Simulation summary

| Compound | Space group | Method | Remark | Result |
|---|---|---|---|---|
| Cu2ZnGeSeS3 | Cm | HSE06 hybrid DFT | - | hole mass (harmonic mean over directions) 0.416 m_e; energy of mixing from Cu2ZnGeSe4 and Cu2ZnGeS4 in the I-42m structure 4.706 meV/atom |
| BeAg2HfTe3Se | P1 | r2SCAN meta-GGA | - | hole mass (harmonic mean over directions) 0.639 m_e |
| CdAt3 | C2 | DFT (PBEsol) | doubtful | hole mass (harmonic mean over directions) 1.044 m_e |
| ordered ZnSe0.4Te0.6 | I-4m2 | MVS | - | hole mass (harmonic mean over directions) 0.345 m_e |
| NaScTiPbO6 | R3 | PBEsol+U | doubtful | hole mass (harmonic mean over directions) 1.862 m_e |
| CuAg2C3N3SeS2 | Cm | r2SCAN meta-GGA | - | hole mass (harmonic mean over directions) 0.724 m_e; highest zone-centre vibration of the computed cell 2202 cm⁻¹; energy of mixing from CuAg2C3N3S3 and CuAg2C3N3Se3 in the Cm structure -1.051 meV/atom |
| SrPbF6 | R-3 | WC | doubtful | hole mass (harmonic mean over directions) 5.394 m_e |
| In4PAs2Sb | P-42m | HSE06 hybrid DFT | doubtful: the gap is so narrow that the bands may be inverted | hole mass (harmonic mean over directions) 0.063 m_e |